Computed values

We ran ωB97X-D3(BJ) on an intermediate of the gas-phase ligand exchange Pt(CH3)2(cod) + SiH2I2 → Pt(CH3)(cod)I + SiH2ICH3 (singlet, whose only reacting bonds are the old Pt-C and the new Pt-I; cod: 1,5-cyclooctadiene) and found that its separation of the silicon and carbon atoms between which the reaction forms a bond is 3.06 angstrom and its MBO of the Si–C bond that forms in the reaction is 0.04.
We ran B3LYP-D4/C-PCM on the wet-etch intermediate for aqueous cleavage of the Si-C bond in Si(OH)₃-CH₃, a cluster model of carbon-doped oxide low-k, by OH⁻ (1 further explicit water, etchant at 1 mol/L, associative path; at this point: adduct) and found that its silicon–carbon separation along the bond to the leaving group is 1.889 angstrom.
When the second intermediate in the aqueous cleavage of the Si-C bond of SiF3-CH=CH2 (a cluster model of a low-k film, as made or after a plasma) by OH⁻ (3 further explicit waters, etchant at 1 mol/L, associative path; at this point: adduct) is calculated with B3LYP-D4/C-PCM, the silicon–carbon separation along the bond to the leaving group is 1.908 angstrom.
When the gas-phase insertion Si(CH3)4 + SiCl2 → CH3Si(CH3)2SiCl2CH3 is calculated with ωB97X-D3(BJ), the length of the reacting Si–C bond in the first reactant is 1.88 angstrom, the MBO(Si–C) for the reacting bond in the first reactant is 1.12 and the q(Si) (Hirshfeld, reactant 1) is 0.39 e.